Computed values

When SnGePb6 [No. 111] ((001) plane strained biaxially by +1.5%) is calculated with DFT (PBE), the volume is 41 Å³ per atom.